Simulation summary

We ran HSE06 on Bi1 Ge1 Te3 (space group R-3, #148) and found that its absolute value of the HSE06 bandgap shift at 1% in-plane tension is 86.2 meV.

We ran HSE06 on H1 K2 N1 O6 S2 (space group C2/c, #15) and found that its computed minimum direct band gap is 7.26 eV.

We ran r²SCAN+rVV10 on a Br3 K1 Sr1(0001) slab (space group R-3, #148) and found that its E_vac − E_VBM is 8.00 eV.

When Hf1 Se6 Zr3 (space group C2/m, #12) is calculated with r²SCAN+rVV10, the shear modulus μ is 44 GPa and the E-modulus is 111 GPa.

When Y3InN2 (space group P63/mmc) is calculated with r²SCAN, the K0 is 107 GPa.

When zinc-blende CdS is calculated with HSEsol, the computed minimum direct band gap is 2.03 eV, the density is 4.87 g/cm3 and the energy relative to competing phases is -411 meV/atom. When it is measured, the band gap is 2.4 eV (zincblende, 300 K, direct) and the density is 4.82 g/cm³ (cubic).

When Ge1 Si1 Ti1 (space group C2/c, #15) is calculated with r²SCAN, the magnetic moment per atom is 0.00 μ_B/atom.

When Ag2 Be1 Sn1 Te4 (space group I-4, #82) is calculated with HSE06, with r²SCAN's spin-orbit correction, the computed bandgap of the PV cell absorber is 0.93 eV.

When an Al2 Co3 Sn2(011) slab (space group Immm, #71) is calculated with r²SCAN, the workfunction is 4.50 eV.

When Rh1 Sn3 (space group Cmce, #64) is calculated with r²SCAN, the formation enthalpy is -0.27 eV/atom.

We ran r²SCAN on wurtzite AlN (space group P63mc, #186) and found that its computed minimum direct band gap is 4.88 eV. Measurements on it find a band gap of 6.2 eV (2H, direct).

We ran r²SCAN on Ba1 Mg2 O8 P2 (space group P-3, #147) and found that its density is 3.13 g/cm3, its energy relative to competing phases is 26 meV/atom and its cohesive energy of the solid is 5.63 eV/atom.

When Zr9Mo4Ni (space group P63/mmc) is calculated with r²SCAN, the shear modulus μ is 39 GPa and the E-modulus is 106 GPa.

When CrNiAs2 (space group P-3m1) is calculated with r²SCAN, the computed energy gap is 0.00 eV.

When Ge3 Sr1 (space group I4/mmm, #139) is calculated with r²SCAN, the shear modulus μ is 36 GPa and the E-modulus is 87 GPa.

We ran r²SCAN+U+rVV10 on Cl2 Co4 O12 Sr1 Te4 (space group C2/c, #15) and found that its maximum local magnetic moment is 2.59 μB, its saturation magnetisation μ_0M_s is 0.00 T and its energy of the lowest non-ferromagnetic order relative to the ferromagnetic state is -4 meV per magnetic atom.

We ran r²SCAN on a Co1 Ga1 Ge1(212) slab (space group Pnma, #62) (nonmagnetic calculation) and found that its surface formation energy is 1.07 J m⁻².

When a Ba1 F1 Se1(111) slab (space group C2/m, #12) is calculated with r²SCAN+rVV10, the E_vac − E_VBM is 4.40 eV.

When olivine Cd2GeO4 is calculated with HSE06, the computed energy gap is 2.84 eV. In experiments on Cd2GeO4 (Pnma), the band gap is 3.15 eV (indirect).

When Rb4H4Te2O10·10H2O (space group P-1) is calculated with derived from the RPA on the volume (on r²SCAN's orbitals), the RPA mass density is 2.938 g/cm3.

When ZnBeGe2N4 (space group Pmn21) is calculated with r²SCAN, the V/N is 10.2 Å³ per atom.

We ran r²SCAN on a pyrochlore Y2Ti2O7(110) slab and found that its surface formation energy is 1.30 J m⁻².

We ran LDA against the same mixture relaxed again on Cu2MgO3 (space group Pmmn) (compare: mixture) and found that its LDA decomposition energy (compound minus competing-phase mixture) is 56 meV/atom.

We ran r²SCAN on Co1 Ge3 Sr1 (space group I4mm, #107) and found that its shear modulus μ is 45 GPa and its E-modulus is 116 GPa.